First-principles data

Task: estimate the r²SCAN+U result for Mn4WO5 [I4/m].
Answer: enthalpy of formation -1.6 eV atom⁻¹

Task: estimate the DFT-r2SCAN result for strontium hydride fluoride [F$\bar{4}$3m].
Answer: calculated smallest direct band-gap energy E$_{g}$,dir 5.09 eV

Task: estimate the DFT-r2SCAN result for CaO$_{5}$Ru$_{2}$ [Immm] (remark: the magnetic order is undecided).
Answer: maximum magnetic moment on an individual atom 0.21 μ_B, saturation magnetisation μ_0M_s 0.00 T, absolute spin polarisation at the Fermi level 0.00 % and energetic preference for ferromagnetism over the lowest-lying alternative ordering -3 meV per magnetic atom

Q: What does DFT-r2SCAN give for Ag$_{4}$CdCs$_{2}$F$_{26}$Fe$_{6}$ [Cm]?
A: The elastic shear modulus is 19 GPa and the modulus of elasticity is 50 GPa.

Q: What does r²SCAN+DMFT at 600 K with a fixed double counting, paramagnetic give for AlMn$_{5}$Ta$_{2}$W [Imma] (double counting: fixed, bands: r2scan, kelvin: 600)?
A: The DMFT bandgap E$_{g}$ in the PM phase is 0.0 eV, the effective mass enhancement from dynamical mean-field theory is 1.49, the γ per formula unit (DMFT) is 48.1 mJ/(mol K²), the largest long-lived local moment of the paramagnet along a single axis from dynamical mean-field theory is 0.72 μ_B and the maximum root-mean-square z component of the instantaneous local moment in DMFT is 2.10 μ_B.

Q: What does DFT-r2SCAN give for CSn$_{2}$ [P3m1] (remark: the magnetic order is undecided)?
A: The magnetic moment per atom is 0.0 μB/atom.

Task: estimate the r²SCAN+U result for low-temperature orthorhombic La$_{2}$NiO$_{4}$.
Answer: elastic shear modulus 70 GPa and modulus of elasticity 181 GPa

Q: What does DFT-r2SCAN give for BaGeO$_{2}$ [Cmcm]?
A: The magnetic moment per atom is 0.0 μB/atom.